DFT results

ωB97M-V/SMD//B3LYP-D4 gives the intermediate in the aqueous cleavage of the Si-N bond of Si(NHSiH3)2(OH)-NHSiH3 (a cluster model of silicon nitride) by acetic acid (3 further explicit waters, etchant at 1 mol/L, associative path; at this point: adduct) a Wiberg bond index (WBI) for the Si-N bond to the departing group of 0.44, an IAO partial charge of the central Si of 1.73 e and an IAO partial charge of the leaving nitrogen atom of -0.94 e.

ωB97M-V/SMD//B3LYP-D4 gives the first intermediate in H3PO4-induced Si–N bond rupture in water for a SiF3–NHCH3 cluster representing SiCN (3 further explicit waters, etchant at 1 mol/L, associative path; at this point: adduct) a Wiberg bond index (WBI) for the Si-N bond to the departing group of 0.76, an IAO partial charge of the central Si of 1.97 e, an IAO partial charge of the leaving nitrogen atom of -0.86 e and a Wiberg bond index (WBI) for the new Si-O bond of 0.57.